Compound, Symmetry, Theory, Net moment [μB per atom]
FeCo5Ga6, Immm, r2SCAN, 0.00
VMo₅B₄, "P4/m, tetragonal", r2SCAN, 0.00